First-principles data

Formula	Case	Functional	Remark	Result
amorphous SiO₂ with 1.4 free OH per nm²	ligand transfer O* + Hhfac → O-H* + hfac*, which hands hfac to a top Si atom (originally bonded to 4 O), 1.45 nm² surface cell	rev-vdW-DF2//r²SCAN+rVV10	not checked against measurements; one patch of a glass that a learned potential made; the site is in a strained three-membered ring; the surface is metastable, as it has a lower form	E_ads of the reactant prior to reaction (more negative = stronger binding) -0.86 eV
SiH₃SiH₂SiH₂ on Si-terminated C54 TiSi₂(111) with a preadsorbed chlorine density of 10.3 × 10¹⁴ atoms/cm²	surface cell area 1.36 nm²	optB88-vdW//rev-vdW-DF2	the same calculation in rev-vdW-DF2 missed its lab check on clean surfaces; the surface itself rearranges; the layer rearranges into a lower form than its reference; the layer has a lower arrangement that the search missed; may include a further rebuilding of the surface	formation energy w.r.t. SiH₄(g) + H₂(g) 0.26 eV; change in adsorbate binding energy from the clean surface (positive = weakened, negative = strengthened) 0.87 eV